First-principles data

monoclinic Ga₂In₃Tl₃C₆ (Pm) by DFT-PBEsol (remark: doubtful: the cell and its end members may not have kept one structure) => formation energy referenced to the Pm phases of In₃Ga₅C₆ and Tl₅In₃C₆ 39.77 meV per atom
Tl4In3GaC6 (Pm) by DFT-r2SCAN (remark: doubtful: the cell and its end members may not have kept one structure) => formation energy referenced to the Pm phases of In₃Ga₅C₆ and Tl₅In₃C₆ 23.37 meV per atom